Sr2CaMoN4 (space group Pmn21), neutral Sr interstitial, 32-atom cell, from the pure elements by LDA (remark: doubtful: it includes the strain energy of another functional's geometry) => formation energy E_f 1.4 eV
HgBi2 (space group P-3m1) by r²SCAN+D4 => density of states within about 0.2 eV of the Fermi energy 0.273 states/eV per atom
AgCa5 (space group P4/mmm), (110) face, 8.0 Å thick film by HISS => density of states within about 0.2 eV of the Fermi energy 0.802 states/eV per atom
Ga4IrRu2Sr (space group R-3m), neutral Sr monovacancy, 32 atoms per supercell by optB88-vdW => density of states within about 0.4 eV of the Fermi energy 0.563 states/eV per atom
Mo2WNb2S10 (space group Cm), nanosheet, 2L by HSEsol => calculated electronic band gap 0.0 eV
BaRhPdBi2 (space group P21/m) by HSE06 => calculated electronic band gap 0.0 eV
Pd4NiCuSn2 (space group Pmmm), Pt substituting for Pd (site 1 of 3), 12.5% Pt by r2SCAN => a 3.896 Å, b-axis length 4.027 Å, c-axis lattice parameter 7.718 Å, doped-site bond distance d_avg, averaged over the 12 nearest neighbours 2.776 Å, lattice volume change on a per-atom basis 0.183 %
AlCoRh2 (space group Fm-3m), (110) face, 8.3 Å thick film by rMS-RPBEl => work function φ 4.6 eV
CuAuO2 (space group I4122), Ge substituting for Au, 1 in 8 by r²SCAN+SOC (remark: doubtful: it includes the strain energy of another functional's geometry) => ΔE_sub -3.4 eV
kesterite SnZnCu2Se4 by HSE06 => calculated largest energy gap near the Fermi level 0.796 eV, calculated electronic gap between occupied and empty levels 0.796 eV [experimental value: band gap 1.0 eV (tetragonal)]
HgCd2O3 (space group R-3m), (11-20) face, 6.8 Å thick film by HSE06 => calculated electronic band gap 1.8 eV
Sc3PtAu2In3 (space group P31m), Zn substituting for In, 1 in 9 by r2SCAN => ΔE_sub 0.4 eV
beta-SrHN, (010) face, 9.7 Å thick film by PET-OMat-S (machine-learned potential) => surface energy per unit area 0.7 J/m2
ordered Mg0.8Zn0.2In (space group P4/mmm), (110) face, 4.5 Å thick film by PBEsol => work function φ 4.0 eV
SrZrO3 (space group Pnma), S substituting for O (site 2 of 2), 1 in 24 by HSE06 => calculated largest energy gap near the Fermi level 4.604 eV, calculated electronic gap between occupied and empty levels 4.604 eV
MoTi3N2 (space group C2/m), (110) face, 11.3 Å thick film by HSEsol => density of states within about 0.2 eV of the Fermi energy 0.448 states/eV per atom
ordered Ga0.6Al0.4Sb (space group C2), (100) face, 19.4 Å thick film by PBEsol => electron affinity χ 4.2 eV
Nb5Se4 (space group I4/m), (001) face, 3.4 Å thick film by r2SCAN => work function φ 3.9 eV
BiMoF6 (space group R-3), (10-10) face, 4.9 Å thick film by PBEsol => E_vac − E_VBM 4.7 eV
SnY4PTe2 (space group P2/m), Te-site Se (site 1 of 2), 1 in every 8 substituted by rMS-RPBEl => ΔE_sub -0.4 eV
CaRhBi2 (space group P4/nmm), (101) surface, 8.2 Å film by SCAN+rVV10 (remark: doubtful: it includes the strain energy of another functional's geometry) => surface energy per unit area 0.7 J/m2
Mg2Ba3 (space group P4/mmm), (110) face, 12.1 Å thick film by HSE06 => calculated electronic band gap 0.0 eV
Pt4Cu3Al3 (space group P3m1), neutral Pt vacancy (next to 5 Al, 3 Cu and 3 Pt), 30-atom cell by r2SCAN => density of states within about 0.4 eV of the Fermi energy 0.353 states/eV per atom
TaInO3 (space group C2/m), (100) face, 9.5 Å thick film by PBEsol => average nearest-neighbor distance 1.978 Å, geometric slab thickness excluding atomic radii 7.257 Å, smallest interatomic separation 1.808 Å